Computed values

DFT (PBE) gives Fe3Co4Ni (space group Amm2) (remark: doubtful: it includes the strain energy of another functional's geometry) an energy of mixing from Fe3Co5 and Fe3Ni5 in the Amm2 structure of -4.955 meV/atom.